DFT results

According to BLYP, rhombohedral C$_8$MoSi$_7$ (R3m, no. 160) (under 4 GPa pressure) has a density of states within about 0.4 eV of the Fermi level of 0.141 states/eV per atom.